U2WC3 [R-3m]
functional: r²SCAN
maximum magnetic moment on an individual atom: 1.26 μ_B
magnetisation μ0M: 0.00 T
magnitude of the spin polarization at the Fermi level: 0.0 %
ferromagnetic stabilization energy relative to the lowest competing magnetic order: -16.3 meV per magnetic atom

LaZn2Al2 [I4/mmm]
functional: r²SCAN
compression modulus: 81 GPa

C4 Ge1 Ta5 [P-6m2]
functional: r²SCAN
formation enthalpy: -0.60 eV/atom

double perovskite K2LiScF6
functional: r²SCAN
magnetic moment: 0.00 μ_B/atom

Ni3BeSi4 [R3m]
functional: r²SCAN
density: 5.14 g/cm3
energy relative to the most stable decomposition products: 96 meV atom⁻¹
crystal binding energy relative to isolated atoms: 4.89 eV/atom
DOS(EF): 0.18 per eV per atom

Ag2 Gd1 [Imma]
functional: r²SCAN
magnetic moment: 2.56 μ_B/atom

LiMgRhCl6 [P2/c]
functional: r²SCAN
formation enthalpy: -1.56 eV/atom

Fe1 Li1 O4 Ti1 [Imma]
functional: r2SCAN+rVV10
calculated smallest valence-to-conduction band separation at the same k-point: 1.33 eV

N2 O1 S3 [Cc]
functional: HSE
calculated smallest valence-to-conduction band separation at the same k-point: 3.17 eV

Ir3TeBr7 [Cm]
functional: r2SCAN+rVV10
calculated energy gap: 1.27 eV

Na2 S3 Zr1 [C2/m]
functional: rev-vdW-DF2
calculated energy gap: 1.74 eV

GdFeO3-type cesium europium bromide
functional: GGA-PBE
density: 4.19 g/cm3
energy relative to the most stable decomposition products: -21 meV atom⁻¹
crystal binding energy relative to isolated atoms: 3.34 eV/atom

Cs2O2 (cesium peroxide) [Cmce]
functional: r²SCAN
magnetic moment: 0.00 μ_B/atom

Cd2 Y1 [P-3m1]
functional: r²SCAN
G-modulus: 17 GPa
Young modulus: 46 GPa

Al1 Cs6 Sb3 [P6_3/m]
functional: GGA-PBE
formation enthalpy: -0.42 eV/atom

BaFe2O4 [Cmc21]
functional: r2SCAN+U
density: 4.77 g/cm3
energy relative to the most stable decomposition products: -28 meV atom⁻¹
observed: density 4.806 g/cm³ (orthorhombic, X-ray density, XRD Rietveld refinement)

CsTa(AsO4)2 [C2/m]
functional: r²SCAN
magnetic moment: 0.00 μ_B/atom

Cs2 K1 O6 Os1 [Pmn2_1]
functional: r²SCAN
calculated energy gap: 1.55 eV

F13 Pd2 Tl5 [I4/mmm]
functional: HSE
calculated energy gap: 2.50 eV

KLaS2 (potassium lanthanum sulfide) [R-3m]
functional: r2SCAN+rVV10
magnetic moment: 0.00 μ_B/atom

Ba1 F9 Ru1 V1 [R3m]
functional: r2SCAN+rVV10
maximum magnetic moment on an individual atom: 0.40 μ_B
magnetisation μ0M: 0.00 T

K2RuSbO6 [R-3]
functional: r²SCAN
formation enthalpy: -1.59 eV/atom

CrOCl (chromium(III) oxychloride) [Pmmn]
functional: r2SCAN+rVV10
FM stabilisation energy with both spin configurations on a common structure: 0.1 meV per magnetic atom
change in the magnetic energy difference (antiparallel minus parallel) per 1% volume increase: 0.00 meV per magnetic atom
local moment size ratio mFM/m_AFM: 1.00
relative volume excess of the ferromagnetic state over the antiparallel spin state: 0.00 %
unsigned change in the stabilisation energy of parallel over antiparallel spins under +1% volumetric strain: 0.00 meV per magnetic atom
magnitude of the volume change needed to make the two magnetic orders degenerate: 32.1 %

Cl1 H2 O2 Y1 [P2_1/m]
functional: r2SCAN+rVV10
formation enthalpy: -2.36 eV/atom

Ca2 Mn2 O5 [Pbam]
functional: r2SCAN+U
magnetic moment: 0.00 μ_B/atom

Al2 As2 Na2 O1 [P-6m2], spin polarisation off
functional: r²SCAN
density: 3.25 g/cm3
crystal binding energy relative to isolated atoms: 3.79 eV/atom

MgZrS2 [P63/mmc], no spin
functional: r²SCAN
density: 4.21 g/cm3
crystal binding energy relative to isolated atoms: 5.02 eV/atom

kesterite copper zinc silicon selenide
functional: r2SCAN+rVV10
volume per atom: 20.9 Å³/atom

Tl2CoMnCl6 [P4/mmm]
functional: r2SCAN+U+rVV10
density: 5.11 g/cm3
energy relative to the most stable decomposition products: 18 meV atom⁻¹

Co4 F15 [P1]
functional: r2SCAN+U
density: 3.16 g/cm3
energy relative to the most stable decomposition products: 85 meV atom⁻¹

As1 Cr1 Se1 [P2_13]
functional: GGA-PBE
magnetic moment: 1.00 μ_B/atom

Ca2 Ge2 O7 Sr1 [I4/mmm]
functional: r2SCANh
calculated energy gap: 3.55 eV